Calculated properties

According to LAK, trigonal TaSi4C5 (P3m1, No. 156) has a D(E) averaged from about 0.4 eV below to about 0.4 eV above E_F of 0.174 states/eV per atom.